Simulation summary

Within r2SCAN, a neutral Lu vacancy in Lu6Ge4O17 in P2/c (site 4g at 0.45 0.25 0.03, Lu-rich) is found to have a defect formation enthalpy ΔH$_f$ of 13.87 eV. A lithium dopant on a zinc site in monoclinic zinc tungsten oxide was studied in r2SCAN with HSE06 band edges, where its no-phonon line energy for electron trapping by the defect in charge state 0 equals 3.73 eV, its structural relaxation energy after a defect of charge 0 captures an electron equals 1.18 eV, its avg. phonon energy (e⁻ capture at q = 0) equals 58 meV, its lower limit of the Huang-Rhys parameter for electron capture at q = 0 equals 20.4, its classical barrier for nonradiative electron capture in the 0 charge state equals 1.37 eV and its photoluminescence peak energy for radiative recombination of a conduction-band electron with the defect in charge state 0 equals 2.55 eV. Within r2SCAN, Ca on Al's site next to S on N's site in wurtzite AlN in P63mc is found to have a minimum energy found with respect to the nearest pair for charge 0 and defect–defect distance 3.08 Å of -0.56 eV, a minimum energy found with respect to the nearest pair for charge 0 and defect–defect distance 3.64 Å of -0.18 eV and a minimum energy found with respect to the nearest pair for charge 0 and defect–defect distance 4.37 Å of 0.07 eV. Antisite chlorine on the oxygen sublattice in cubic antiperovskite Na$_3$OCl (in the growth that favours it most) was studied in r2SCAN with HSE06 band edges, where its defect formation energy of the +1 charge state for E$_F$ at the valence band edge equals -1.26 eV, its defect formation energy of the 0 charge state for E$_F$ at the valence band edge equals 2.30 eV and its defect formation energy of the -1 charge state for E$_F$ at the valence band edge equals 6.20 eV. A configurationally random alloy of Cu$_{0.75}$Ag$_{1.25}$CdSiS$_4$ in Pmn2$_1$, orthorhombic was studied in HSE06, where its calculated band gap with SOC equals 2.21 eV and its calculated E$_g$ bowing factor equals 0.15 eV. A silicon dopant on a lanthanum site next to a vacancy on the lanthanum sublattice in A-type lanthanum(III) oxide was studied in HSE06 (remark: Si_La–v_La can rearrange into a lower defect), where its binding energy (positive if bound) for E$_F$ = E$_v$ + E$_g$/2 equals 0.71 eV. Within r2SCAN, a dilute Mn impurity in Zr$_5$Te$_4$ in I4/m, tetragonal (remark: it replaces Zr; with a chemical potential of -0.33 eV for the replaced atom) is found to have a solution energy relative to the elemental solute of 0.83 eV. Within r2SCAN+rVV10, Cd$_5$Te$_4$S(11-20) in R3m, rhombohedral (Cd$_5$Te$_4$S termination above Cd$_5$Te$_4$S) is found to have an outward displacement of the outermost S atoms relative to the slab centre of -0.54 angstrom. Ge$_5$Si$_{11}$(1 1 2) in Cm, monoclinic (Ge$_3$Si$_5$ termination above Ge$_2$Si$_6$, from the bulk band edges) was studied in HSE06, where its conduction band minimum below the vacuum level equals 4.00 eV. Chevrel-phase Mo$_6$YSe$_8$(11-20) (half a plane of Se termination above half a plane of Se and Mo) was studied in r2SCAN, where its mean tensile surface stress (τ$_{11}$ + τ$_{22}$)/2 equals 1.1 N/m. The (111) surface of CuMoO4-III in P-1 (ending in 2 O over O) was studied in r2SCAN, where its on-site magnetic moment μ of the outermost Cu atoms equals 0.65 μ_B. A configurationally random alloy of In$_{2.5}$Ga$_{4.5}$Te$_{10}$ in R32, rhombohedral was studied in HSE06, where its calculated band gap with SOC equals 1.60 eV, its calculated direct band gap equals 1.69 eV and its calculated E$_g$ bowing factor equals -0.01 eV. Within HSE06, Ga vacancy in zinc-blende GaAs in F-43m (remark: v_Ga can rearrange into a lower defect; shallow levels aren't counted) is found to have a highest stable charge state of 0 e and a lowest stable charge state q$_{min}$ of -3 e. Within r2SCAN, a random alloy of Ge0.929Zr0.071O2 in P42/mnm is found to have an average Ge–O nearest-neighbor distance of 1.89 angstrom and an average Zr–O nearest-neighbor distance of 2.05 angstrom. A magnesium dopant on an aluminum site in delafossite silver aluminum oxide in R-3m, rhombohedral (in equilibrium with the phases into which the crystal would decompose) was studied in r2SCAN with HSE06 band edges, where its defect formation energy at mid-gap equals 0.58 eV. A nitrogen dopant on a sulfur site in Cd$_2$HgSeS$_2$ in Cmc2$_1$, orthorhombic (in the growth that favours it most) was studied in r2SCAN+rVV10 with HSE06 band edges, where its defect formation energy at mid-gap equals 3.86 eV. Within r2SCAN, a magnesium dopant on a hafnium site next to a niobium dopant on a hafnium site in monoclinic hafnium dioxide is found to have a binding energy (positive if bound) for Mg$_{Hf}^{2-}$ + Nb$_{Hf}^{+}$ → (Mg$_{Hf}$–Nb$_{Hf}$)$^{-}$ of 0.62 eV, a binding energy (positive if bound) for Mg$_{Hf}^{2-}$ + Nb$_{Hf}^{0}$ → (Mg$_{Hf}$–Nb$_{Hf}$)$^{2-}$ of 0.12 eV and a binding energy (positive if bound) for Mg$_{Hf}^{2-}$ + Nb$_{Hf}^{-}$ → (Mg$_{Hf}$–Nb$_{Hf}$)$^{3-}$ of -0.36 eV. Within r2SCAN, GaNi$_2$Ti$_2$Sb(0 0 1) in I-42d, tetragonal (Ti termination above GaSb, from the bulk band edges) is found to have an ionization potential of 4.51 eV. Within r2SCAN+rVV10, As$_2$Te$_2$Se(01-18) in R-3m, rhombohedral (Te termination above As) is found to have an E$_{SS}$ − E$_V$ (filled surface states) of 0.22 eV and a mean tensile surface stress (τ$_{11}$ + τ$_{22}$)/2 of 0.1 N/m. Mo$_3$S$_4$ in P-1, triclinic was studied in r2SCAN, where its heat of formation equals -0.76 eV/atom. Within r2SCAN, the (101) surface of Fe5O7 in C2/m (ending in O over O, O and Fe) is found to have an on-site magnetic moment μ of the outermost Fe atoms of 3.63 μ_B. Ta$_2$Bi$_4$O$_{11}$(1 0 1) in P-1, triclinic (2 O (out of BiO$_2$) termination above Bi (out of BiO$_2$) and Bi, from the bulk band edges) was studied in r2SCAN, where its conduction band minimum below the vacuum level equals 2.47 eV. Within r2SCAN with HSE06 band edges, an oxygen interstitial in α-aluminium oxide in R-3c, rhombohedral (in the growth that favours it most) (remark: further charges may be stable) is found to have a defect formation energy at mid-gap of 5.12 eV. Within HSE06, C$_8$H$_8$O$_4$Zn in P-1, triclinic is found to have a calculated single-layer band gap of 5.70 eV.